* TiPt4Zn2Ga (P4/mmm, No. 123): DFT-r2SCAN average Bader charge of Ti 1.63 e, average Bader charge of Pt -0.92 e, average Bader charge of Zn 0.59 e, average Bader charge of Ga 0.86 e